crystal & space group & theory & remark & calculated band gap E$_g$ [eV] & measured \\
\hline
AlZnGeN$_3$ & C222 & r2SCAN & - & 2.5 & - \\
CuCo$_4$Nb$_3$Ti$_2$Ge$_4$Si & I-4m2 & HSE06 & - & 1.0 & - \\
Sb$_2$Te$_3$ (antimony(III) telluride) & Pnma & r2SCAN+rVV10 & - & 0.5 & Sb2Te3 (phase not stated): band gap = 0.3 eV (approximate value, p-type) \\
ScOI (scandium oxyiodide) & Pmmn & HSE06 & - & 3.1 & - \\
Mn$_2$Sb$_2$S$_5$ & C2/m & HSE06 & - & 0.9 & - \\
CuCs$_3$SiTe$_4$ & Cm & r2SCAN & - & 1.3 & - \\
Ti$_2$Sc$_2$Be$_2$MgO$_{10}$ & P2$_1$/c & HSE06 & - & 4.9 & - \\
orthorhombic NiPrO$_3$ & - & r2SCAN & 4f levels left out & 0.0 & - \\